DFT results

r²SCAN+rVV10//rev-vdW-DF2 run on the reaction (CH3)2NNH2* → N(CH3)2* + NH2* on Ru(0001) precovered with 1.3 PhEt per nm², 1.59 nm² cell, PhEt: ethylbenzene (remark: the same calculation in rev-vdW-DF2 missed its lab check on clean surfaces' barriers) finished: reaction barrier measured from the adsorbed reactant = 0.44 eV
RPBE//rev-vdW-DF2 run on COOH* → CO2* + H* on Rh(100) finished: reaction barrier measured from the adsorbed reactant = 0.91 eV